DFT results

PET-OMat-S (machine-learned potential) gives CeH6NaOs (space group F-43m) (pressurized to 8 GPa) an average volume per atom of 9.6 Å^3/atom. HSE06 hybrid DFT predicts that BaSrNb4O12 (space group P2/m) has a theoretical density of 5.367 g/cm³, a mean distance to the closest neighbouring atom of 1.972 Å, a lattice constant a of 5.989 Å, a unit-cell parameter b of 3.856 Å, a cell parameter along the c axis of 10.56 Å and a conventional-cell β of 90.61 °.